the gas-phase dissociative electron attachment e⁻ + AuCl(CNMe) → AuCl + CNMe⁻ (as loosely held pieces), CNMe: methyl isocyanide
functional: B2GP-PLYP-D3(BJ)//ωB97X-D3(BJ)
remark: not checked against measurements
thermochemical threshold E_th(0 K): 3.15 eV